Calculated properties

Formula, Case, Theory, Remark, Quadrupole coupling C_Q of ⁷¹Ga [MHz]
amorphous gallium zinc oxide with an atomic Ga:Zn ratio of 5:1, "Ga atom (bonded to 4 O at 1.83 to 1.88 Å), quenched, defect-free, sample ID 3", HSE06 on r2SCAN geometries, such values missed their lab check; a learned potential made the glass, 12.1